When Mg2Pb2SSe3 (space group P3m1) is calculated with rVV10, the calculated band gap is 0.85 eV.

We ran PBEsol+DMFT on orthorhombic TiMo (space group Cmme, no. 67) and found that its largest lasting moment of a d shell in the paramagnet is 0.254 μB, its largest instantaneous moment of a d shell is 1.758 μB and its mass enhancement of the quasiparticles is 1.201.

When Mg2In2O5 (space group R3m) is calculated with PBEsol, the mean electron effective mass is 0.24 m_e.

We ran PBEsol on CsYIn2I4Br2 (space group P1) (-1% uniaxial strain along [001]) and found that its volume is 44.2 Å³/atom.